DFT results

1. InZnV₆ (113) surface [P4/mmm]: DFT-r2SCAN work function φ 4.12 eV
2. CoSrO₂F [Imma]: r²SCAN+U cell volume per atom 11.9 Å^3/atom